Formula  System  Method  Remark  Result
clean (010) face of orthorhombic NiSi (Pnma, shortest axis b)  Cl atom (in Cl4W; bonded to W, and to Ni of the surface; Cl-W 2.31 Å, Cl-surface Ni 2.29 Å) of reacted WCl5 (split into Cl4W (on Ni and Si) and Cl (on Si)), surface coverage 0.89 nm⁻²  PBEsol ΔSCF on r2SCAN+rVV10 geometries  its lab check passed, but had no case like this; the thin slab distorts; the surface is metastable, as it has a lower form; other products may be lower  Cl 2p3/2 core-level binding energy relative to EF (calibrated against one experimental peak) 199.17 eV
germanium vacancy (V_Ge) in the vicinity of the Ge(001)-Al2O3 interface  0.6 Å into the Ge from interface 1, the upper (001) face of Ge against Al2O3, at a site bonded to 2 Ge + 2 O, Fermi level at the VBM of Ge, against Ge  HSE06  one site in one model; includes a wider rearrangement of the stack; not converged with the cell's size; not checked against measurements  formation energy (q = -2) 2.22 eV